Formula & Symmetry & System & Method & Remark & Result \\
\hline
(010)-oriented Cu$_2$Mg$_5$Ca surface & Immm & 8.2 Å thick layer & GGA-PBEsol & doubtful & electronic density of states near the Fermi level (within about 0.2 eV) 0.553 states/eV per atom \\
(100)-oriented Au$_2$RhSc surface & I4/mmm & 3.9 Å thick layer & GGA-PBEsol & doubtful & electronic density of states near the Fermi level (within about 0.2 eV) 0.479 states/eV per atom \\
(11-20)-oriented Hf$_2$CSi surface & P6$_3$/mmc & 6.5 Å thick layer & HISS & doubtful & electronic density of states near the Fermi level (within about 0.2 eV) 0.462 states/eV per atom \\
(001)-oriented Rh$_6$IrFe$_2$ surface & C2/m & 6.4 Å thick layer & DFT-LDA & - & electronic density of states near the Fermi level (within about 0.2 eV) 1.714 states/eV per atom; DOS spin polarization near E$_F$ -5.01 %; maximum spin magnetic moment on a single atom 2.941 μB \\
(100)-oriented AlCu$_2$LaMg surface & I-4m2 & 6.2 Å thick layer & TM & doubtful & electronic density of states near the Fermi level (within about 0.2 eV) 0.920 states/eV per atom \\
(110)-oriented Sn$_4$Pt$_3$ surface & C2/m & 8.0 Å thick layer & DFT-LDA & - & electronic density of states near the Fermi level (within about 0.2 eV) 0.527 states/eV per atom \\
Zn$_3$Ir$_3$Mg$_2$ & Amm2 & - & DFT-LDA & - & electronic density of states near the Fermi level (within about 0.2 eV) 0.504 states/eV per atom \\
(110)-oriented NiYMg$_2$ surface & Cmcm & 11.1 Å thick layer & DFT-LDA & - & electronic density of states near the Fermi level (within about 0.2 eV) 0.749 states/eV per atom \\
Ni3AgSn3 & Cm & (010) surface, 6.1 Å film & WC & - & electronic density of states near the Fermi level (within about 0.2 eV) 0.570 states/eV per atom \\
BaNbRhAs2 & I-4m2 & (100) surface, 12.2 Å film & r²SCAN & - & electronic density of states near the Fermi level (within about 0.2 eV) 0.541 states/eV per atom \\
HfSi$_2$ (hafnium disilicide) & P6$_2$22 & (11-20) facet, 10.6 Å thick layer & MS-B86bl & - & electronic density of states near the Fermi level (within about 0.2 eV) 0.480 states/eV per atom \\
(110)-oriented Cu$_4$As surface & I4/m & 12.3 Å thick layer & PBEsol+D3(BJ) & - & electronic density of states near the Fermi level (within about 0.2 eV) 0.250 states/eV per atom \\
(11-20)-oriented NiLaGe surface & P6$_3$/mmc & 8.2 Å thick layer & GGA-PBEsol & - & electronic density of states near the Fermi level (within about 0.2 eV) 1.103 states/eV per atom \\
(101)-oriented Sn$_4$Fe surface & P4/mcc & 6.4 Å thick layer & HSE & - & electronic density of states near the Fermi level (within about 0.2 eV) 0.424 states/eV per atom; DOS spin polarization near E$_F$ -6.36 %; maximum spin magnetic moment on a single atom 2.754 μB \\
(110)-oriented ZnZrSc$_4$ surface & P4/mmm & 4.5 Å thick layer & r²SCAN & - & electronic density of states near the Fermi level (within about 0.2 eV) 1.308 states/eV per atom \\
Mn$_2$SrC$_2$ & I4/mmm & - & GGA-PBEsol & doubtful: it relaxed to a cell whose proportions differ from the given one's by over 8% & electronic density of states near the Fermi level (within about 0.2 eV) 0.693 states/eV per atom; DOS spin polarization near E$_F$ -16.99 %; maximum spin magnetic moment on a single atom 0.890 μB \\